First-principles data

| Crystal | Space group | Method | avg. Bader charge (Mg) [e] | avg. Bader charge (Mn) [e] | avg. Bader charge (N) [e] |
|---|---|---|---|---|---|
| MgMnN2 | R-3m, rhombohedral | r2SCAN | 1.72 | 1.68 | -1.70 |